DFT results

Ag3Al2GaSe6 (No. 5) / rSCAN / electron band mass: 0.13 m0
Al3BP3Sb (Amm2) / DFT (r2SCAN) / electron band mass: 0.37 m0
K2ZnGeO4 (No. 82) / BEEF-vdW / electron band mass: 0.41 m0
Na2LiPO4 (No. 121) / DFT (r2SCAN) / electron band mass: 0.54 m0
MgGaTlSe2Te2 (C2) / DFT (PBEsol) / electron band mass: 0.18 m0
MgCd2ZnTe4 (No. 160) / r²SCAN+rVV10+SOC / electron band mass: 0.11 m0
AgZnNO4 (I-4) / hybrid DFT (HSE06) / electron band mass: 0.43 m0
Sc4YAl3N8 (R3m) / DFT (r2SCAN) / electron band mass: 0.36 m0
Cd3Zn2S4Se (No. 160) / DFT (PBEsol) / electron band mass: 0.11 m0
SrSnP2O8 (No. 12) / LDA+U / electron band mass: 0.67 m0
PbBi2S4 (No. 166) / r²SCAN+rVV10 / electron band mass: 0.24 m0
Ba2SnO4 (dibarium stannate) (No. 70) / hybrid DFT (HSE06) / electron band mass: 0.41 m0
MgHg2Te3 (No. 36) / DFT (PBEsol) / electron band mass: 0.04 m0
MgBiS2Br (No. 12) / DFT (PBEsol) / electron band mass: 0.40 m0
CsRbCdZnF6 (No. 216) / DFT (PBEsol) / electron band mass: 0.41 m0
Cs3Br2I (P-3m1) / DFT (PBEsol) / electron band mass: 0.35 m0